DFT results

| formula | case | theory | electron affinity [eV] |
|---|---|---|---|
| BiSbSeTe2 | sheet | PBE | 4.50 |
| diamond (C) | (111) face, 16.5 Å film, hydrogen-capped | r2SCAN | 0.45 |